Computed values

the reaction CH2NH* → CH2N* + H* on Rh(111) was studied in RPBE//rev-vdW-DF2, where its reaction barrier measured from the adsorbed reactant equals 1.08 eV and its transition-state energy referenced to the vapor-phase reactant equals 0.27 eV.

Within RPBE//rev-vdW-DF2, the reaction Mo((CH3)3CN)2(N(CH3)2)2* → Mo((CH3)3CN)2(N(CH3)2)* + N(CH3)2* on Mo(321) is found to have a reaction barrier measured from the adsorbed reactant of 0.57 eV and a transition-state energy referenced to the vapor-phase reactant of -0.18 eV.